## (100)-oriented La3Rh2O7 surface in Cmc21
r2SCAN results
work function: 1.68 eV

## (11-22)-oriented Hf2TiMo3C6 surface in P63/mcm
r2SCAN results
work function: 4.66 eV

## (01-13)-oriented Ti2C surface in P-3m1
r2SCAN results
work function: 3.74 eV

## (0001)-oriented La3Ir2 surface in R-3m
r2SCAN results
work function: 2.65 eV

## (101)-oriented ScAg3Hg2 surface in C2/m
r2SCAN results
work function: 3.92 eV

## (100)-oriented CuSbTe surface in C2/m
r²SCAN+rVV10 results
work function: 4.03 eV

## (103)-oriented Ta4Re4C surface in P4/mmm
r2SCAN results
work function: 4.46 eV

## (0001)-oriented CoGe surface in P-62m, no spin
r2SCAN results
work function: 4.91 eV

## (114)-oriented ScCo2P2 surface in I4/mmm
r2SCAN results
work function: 3.99 eV

## (02-21)-oriented LiSn4Se8 surface in R-3m
r2SCAN results
work function: 4.90 eV

## (011)-oriented ZrSn2 surface in Fddd
r2SCAN results
work function: 3.85 eV

## (001)-oriented Zr18O4N17 surface in C2/m
PBEsol results
work function: 4.86 eV

## (211)-oriented BaB6 surface in Pm-3m
r²SCAN+rVV10 results
work function: 3.48 eV
lab value: BaB6 (Pm-3m): work function = 3.45 eV (Richardson constant 16 A/cm2K2)

## BiIn3Te4 in I4/mmm, (105) surface
r²SCAN+rVV10 results
work function: 4.31 eV

## (110)-oriented MgPt2Al2 surface in I4/mmm
PBEsol results
work function: 4.52 eV

## (001)-oriented MnFe6Co4Al surface in Pmma
r2SCAN results
work function: 3.68 eV